Within DFT-r2SCAN, GeHgSb2(110) (I-42d, no. 122) (6.7 Å film) is found to have a mean distance to the nearest neighbour of 2.656 Å, a distance between the film's outermost nuclei of 5.300 Å and a shortest distance between two atoms of 2.572 Å.
ordered Ba0.5Sr0.5AuAs0.5P0.5 (C222_1, no. 20) was studied in DFT-r2SCAN, where its density equals 7.860 g/cm³, its mean distance to the nearest neighbour equals 2.758 Å, its lattice constant a equals 6.294 Å, its lattice constant b equals 15.45 Å, its lattice constant c equals 6.297 Å and its mean distance from P to its 3 nearest neighbours equals 2.464 Å.
Within r2SCAN+SOC, a sodium-on-tin substitution in yuanjiangite (AuSn) (1 in 16) (remark: doubtful) is found to have a substitution energy of -0.45 eV.
The (100) surface of WRh3 (Pmmn) (4.3 Å film) was studied in DFT-HSE06, where its work function equals 5.02 eV.
Within r2SCAN+SOC, InMgPt (I4mm, no. 107) is found to have a density of states within about 0.2 eV of the Fermi level of 0.285 states/eV per atom and a mean Fermi velocity of 8.682 10⁵ m/s.
AlPd3Zn2Zr3 (Amm2, no. 38) was studied in DFT-HSE06, where its density of states within about 0.4 eV of the Fermi level equals 0.505 states/eV per atom.
MoZr5(110) (P4/mmm, no. 123) (4.7 Å film) was studied in DFT-HSE06, where its work function equals 4.00 eV.
Within DFT-PBEsol, Bi2CaO6(11-20) (P-31m, no. 162) (8.3 Å film) is found to have a calculated band gap of 0.74 eV.